{"formula": "W-doped SnO2 (P42/mnm, 3.12% of Sn sites substituted, 8.6×10²⁰ cm⁻³)", "case": "periodically repeated neutral dopants, lattice constants fixed at the undoped r2SCAN values, no SOC", "xc": "DFT (r2SCAN)", "remark": "the same calculation in HSE06 missed its lab check", "calculated change in the gap between the host-like VBM and CBM on doping [eV]": 0.093}